BaSr2Nb4O8Te (P21/m) was studied in DFT-r2SCAN, where its volume equals 16 Å³/atom.
HgAs2 (Pna21) (temperature: 300) was studied in Boltzmann equation in r2SCAN, where its mean lattice thermal conductivity at 300 K by the Boltzmann equation in r2SCAN equals 0.81 W/(m K), its lattice thermal conductivity in its worst direction at 300 K by the Boltzmann equation in r2SCAN equals 0.58 W/(m K), its ratio of the best direction's lattice thermal conductivity to the worst's at 300 K by the Boltzmann equation in r2SCAN equals 1.72, its mean width of the phonons, as a share of their frequency, at 300 K by the Boltzmann equation in r2SCAN equals 3.44 % and its share of the lattice thermal conductivity that is tunnelling between modes at 300 K by the Boltzmann equation in r2SCAN equals 8.44 %.
β-Li3N (P63/mmc, No. 194) (temperature: 300, bands: hse06, doping: 19) was studied in Boltzmann transport at a constant relaxation time (r2SCAN's bands fitted to HSE06's, with spin-orbit coupling), where its Seebeck coefficient with 10¹⁹ electrons per cm³ at 300 K from the bands alone equals -229 μV/K, its conductivity mass with 10¹⁹ electrons per cm³ at 300 K equals 0.36 mₑ, its complexity factor with 10¹⁹ electrons per cm³ at 300 K equals 2.0, its peak power factor with electrons at 300 K for 10 fs equals 5.1 μW/(cm K²), its peak power factor with electrons at 300 K for 10 fs along the best axis equals 6.6 μW/(cm K²) and its ratio of the best axis's peak power factor with electrons at 300 K to the worst axis's at that doping equals 1.5.
the lanthanum nickel carbide LaNiC (P42/mmc, No. 131) was studied in r2SCAN, quasi-harmonic to first order, where its mean linear thermal expansion at 300 K by r2SCAN equals 6.0 10⁻⁶/K, its mean linear thermal expansion from 300 to 1000 K by r2SCAN equals 7.0 10⁻⁶/K, its mean Grüneisen parameter at 300 K by r2SCAN equals 1.07 and its thermal pressure coefficient at 300 K by r2SCAN equals 2.15 MPa/K.
GaAl(BO3)2 (R-3, No. 148) (temperature: 300) was studied in Boltzmann equation in r2SCAN, where its mean lattice thermal conductivity in r2SCAN at 300 K equals 20.9 W/(m K), its lattice thermal conductivity in its worst direction at 300 K by the Boltzmann equation in r2SCAN equals 19.52 W/(m K), its ratio of the best direction's lattice thermal conductivity to the worst's at 300 K by the Boltzmann equation in r2SCAN equals 1.10, its mean width of the phonons, as a share of their frequency, at 300 K by the Boltzmann equation in r2SCAN equals 0.81 % and its share of the lattice thermal conductivity that is tunnelling between modes at 300 K by the Boltzmann equation in r2SCAN equals 1.64 %.
Cs2(NO3)(N3) (R3m, No. 160) was studied in r2SCAN+rVV10, where its volume equals 22 Å³/atom.
Within HSE06 with spin-orbit coupling where it matters, over all directions, AlGeTe (R-3m, No. 166) is found to have an electron effective mass of 0.11 m_e.
the silver aluminum telluride AgAlTe2 (P-4m2, No. 115) was studied in r2SCAN+rVV10, where its energy above competing phases equals 30 meV/atom.